DFT results

According to r2SCAN meta-GGA, the neutral Al vacancy (next to 5 Al, 4 Co and 1 Sc) in tetragonal ScCo4Al8 [I4/mmm] (26-atom simulation cell) has an electronic density of states near the Fermi level (within about 0.4 eV) of 0.676 states/eV per atom.
According to DFT (PBEsol), Sc replacing Mo in A15 Mo3Sn (substituted fraction x = 1/24) has an electronic density of states near the Fermi level (within about 0.4 eV) of 0.557 states/eV per atom.
According to r²SCAN+SOC, Sn replacing Ta in tetragonal Zr2TaRh [P4/mmm] (substituted fraction x = 1/8) has an electronic density of states near the Fermi level (within about 0.4 eV) of 0.849 states/eV per atom.
At the r²SCAN+rVV10+SOC level, Fe replacing Pd in A15 V3Pd [Pm-3n] (with 25% iron) shows an electronic density of states near the Fermi level (within about 0.4 eV) of 1.053 states/eV per atom.
According to HSE06 hybrid DFT, the neutral Sc vacancy in cubic ScAgZn2 [F-43m] (32-atom simulation cell) has an electronic density of states near the Fermi level (within about 0.4 eV) of 0.335 states/eV per atom.
According to HSE06 hybrid DFT, Co replacing Ni (9-fold site) in hexagonal Yb2Ni12As7 [P-6] (with 8.33% cobalt) has an electronic density of states near the Fermi level (within about 0.4 eV) of 0.396 states/eV per atom.
At the AM05 level, cubic Ba3Co4Ge4 [I-43m] shows an electronic density of states near the Fermi level (within about 0.4 eV) of 0.815 states/eV per atom.
According to DFT-LDA, orthorhombic PdTe4 [Pmna] has an electronic density of states near the Fermi level (within about 0.4 eV) of 0.514 states/eV per atom.